Simulation summary

Cd-AlAsO4 (ATS, H⁺ form) by the DFT code (rVV10) -> binding energy of NH3 115 kJ/mol, binding energy of H2O 78.4 kJ/mol, binding energy of PH3 64.6 kJ/mol, limiting pore diameter 5.9 Å
Ge-BPO4 (ATS, H⁺ form) by the DFT code (rVV10) -> binding energy of NH3 148 kJ/mol, binding energy of H2O 78.4 kJ/mol, binding energy of PH3 68.5 kJ/mol, limiting pore diameter 5.2 Å